DFT results

According to RPBE//rev-vdW-DF2, the SiH3N(CH3)2* → N(CH3)2* + SiH3* step on Si-terminated C54 TiSi2(111) at a pre-coverage of 8.8 Si nm⁻² (slab area 1.36 × 10⁻¹⁴ cm² per cell) (remark: not checked against measurements) has an energy change of the surface reaction, each species adsorbed on its own of -0.51 eV.
At the r²SCAN on HSE06 geometries level, Ni on Ge's site in rutile GeO2 (space group P42/mnm) (charge -1, spin 1/2, about D2h symmetry) shows a summed spin population Σρ(Ge) of 0.02 electrons, a summed spin population Σρ(Ni) of 0.89 electrons and a summed spin population Σρ(O) of 0.09 electrons.
According to DFT-r2SCAN, an ordered alloy with silicon at a site fraction x = 1/8 on the arsenic sublattice of GaAs (space group #216) (neutral Ga8As7Si supercell, space group F-43m, (111)[11-2] shear, all other stress components relaxed) (remark: not checked against measurements; earlier instabilities weren't tested) has a theoretical strength in shear τth (first local maximum of the Cauchy stress) of 6.28 GPa, an engineering shear strain at peak shear stress of 35 % and a change in ideal shear strength relative to the pure host of -1.2 %.
At the DFT-PBEsol level, the band of the torsion of OH bonded to Si (one mode per cell) at the reacting site before the step O-H* + O-MoO2Cl* → (O)2MoO2* + HCl (earlier: MoO2Cl2 binds at O-H and loses Cl as HCl) on Si(100)-(2×1), with one OH and one H on each dimer, and every OH on the same side of the row (1.2 nm² cell) (remark: not checked against measurements; another conformer than in r2SCAN+rVV10; rough, from few k-points) shows an IR intensity per cell summed over both in-plane directions of 160 km/mol.